DFT results

Hf2CuGe2 (space group C2/m); r2SCAN+SOC; volume: 17 Å^3/atom
Mg4NiZn (space group Fmmm), Cd atom occupying a Mg lattice site (site 2 of 2), 1 out of 16; r2SCAN; DOS near E_F (about ±0.4 eV): 0.385 states/eV per atom
ZrNbCu2Si4 (space group P4mm); r2SCAN; lattice parameter a: 3.623 angstrom; c: 8.956 angstrom
Sr2Pt3PdAl4 (space group P-4m2), neutral Pt antisite on the Al site (site 1 of 3), calculated in a cell of 30 atoms; PBEsol; DOS near E_F (about ±0.4 eV): 0.471 states/eV per atom
Y2Ni2Se (space group R-3m); HISS; calculated band gap E_g: 0.0 eV
Zr2N (space group I41/amd); WC; DOS near E_F (about ±0.2 eV): 0.417 states/eV per atom
Ba2GaAsP (space group Pmmn); r2SCAN; calculated band gap E_g: 0.0 eV
NbSn2S4Se2 (space group C2/m), 2D sheet, layer count 1; HSE06+D3(BJ); DOS near E_F (about ±0.2 eV): 0.166 states/eV per atom
Ti4MnSe8(001) surface (space group F-43m), thickness t = 10.4 Å; PBEsol; DOS near E_F (about ±0.2 eV): 0.483 states/eV per atom; spin polarization near the Fermi level: -3.04 %; largest on-site spin moment: 3.984 Bohr magnetons
RbK4CuSb2 (space group R-3m), neutral vacancy on the Rb sublattice, 32-atom host supercell, chemical potentials taken from the elemental phases; r2SCAN+rVV10; E_f: 1.0 eV
Pt7Au2 (space group P-31m); PBEsol; volume: 15 Å^3/atom
BaPt3 (space group R-3m); r2SCAN+SOC (remark: doubtful: it includes the strain energy of another functional's geometry); enthalpy of formation: -0.7 eV/atom
CdZnTe2(010) surface (space group Pmc21), thickness t = 7.7 Å; HSE06; average nearest-neighbor distance: 2.694 angstrom; extent of the slab's atomic coordinates along the surface normal: 5.586 angstrom; min. internuclear distance: 2.669 angstrom
InGa6P3As4 (space group P1), neutral vacancy on the As sublattice (site 1 of 4), 28-atom host supercell, chemical potentials taken from the elemental phases; r2SCAN; E_f: 3.7 eV
Ba2Pt4AsP (space group F222); OFR2; volume: 27 Å^3/atom
Hg5Zn3Te8 (space group P1), Cd atom occupying a Zn lattice site (site 2 of 3), 1 out of 6; r2SCAN; lattice parameter a: 4.540 angstrom; unit-cell edge length b: 10.15 angstrom; c: 12.03 angstrom; average nearest-neighbor distance at the 4-coordinate dopant site: 2.837 angstrom; per-atom volume change ΔV/V_0: 1.290 %